Computed values

compound; system; method; remark; result
gaseous BCl(NEt2); name: chloro(diethylamido)boron; ωB97M-V//ωB97X-D3(BJ); -; "B 2p component of the MO emptied upon vertical ionization 44 %; B 2s component of the MO emptied upon vertical ionization 26 %; Cl 3p component of the MO emptied upon vertical ionization 15 %; contribution from outside the free atoms' occupied shells to the orbital emptied by vertical ionisation 7 %; root-mean-square orbital radius r_rms of the electron removed by vertical ionization 1.6 Å"
gaseous BH(NH3); name: amminehydridoboron; ωB97M-V//ωB97X-D3(BJ); a ground state's spin is unsure; "B 2p component of the MO emptied upon vertical ionization 50 %; B 2s component of the MO emptied upon vertical ionization 34 %; H 1s component of the MO emptied upon vertical ionization 7 %; contribution from outside the free atoms' occupied shells to the orbital emptied by vertical ionisation 6 %; root-mean-square orbital radius r_rms of the electron removed by vertical ionization 1.5 Å"
gaseous B(CF3)2; name: bis(trifluoromethyl)boron; ωB97M-V//ωB97X-D3(BJ); -; "B 2p component of the MO emptied upon vertical ionization 57 %; B 2s component of the MO emptied upon vertical ionization 18 %; F 2p component of the MO emptied upon vertical ionization 10 %; contribution from outside the free atoms' occupied shells to the orbital emptied by vertical ionisation 10 %; root-mean-square orbital radius r_rms of the electron removed by vertical ionization 1.4 Å"
gaseous BMe(NH2); name: amido(methyl)boron; ωB97M-V//ωB97X-D3(BJ); -; "B 2p component of the MO emptied upon vertical ionization 53 %; B 2s component of the MO emptied upon vertical ionization 19 %; H 1s component of the MO emptied upon vertical ionization 13 %; contribution from outside the free atoms' occupied shells to the orbital emptied by vertical ionisation 8 %; root-mean-square orbital radius r_rms of the electron removed by vertical ionization 1.5 Å"
gaseous B(SiH3); name: (silyl)boron; ωB97M-V//ωB97X-D3(BJ); a structure keeps a stray imaginary mode; "B 2p component of the MO emptied upon vertical ionization 49 %; B 2s component of the MO emptied upon vertical ionization 24 %; Si 3p component of the MO emptied upon vertical ionization 12 %; H 1s component of the MO emptied upon vertical ionization 7 %; contribution from outside the free atoms' occupied shells to the orbital emptied by vertical ionisation 8 %; root-mean-square orbital radius r_rms of the electron removed by vertical ionization 1.6 Å"